Calculated properties

## V3TaNb2C6 [P-1, No. 2], W atom occupying a Nb lattice site (W_{Nb}), substituted fraction x = 1/4
r²SCAN+SOC results
remark: doubtful: it includes the strain energy of another functional's geometry
ΔE_sub: 1.55 eV

## chalcopyrite CuGaTe2 [I-42d], Ge substituting for Te, 1 in 16
r²SCAN results
ΔE_sub: 1.68 eV